r2SCAN run on Pa3SiN6 in No. 36 finished: E above hull = 70 meV/atom, cohesive energy (E_coh) = 6.99 eV atom⁻¹, mass density = 9.82 g/cm3, energy of formation including the spin-orbit interaction = -1.757 eV atom⁻¹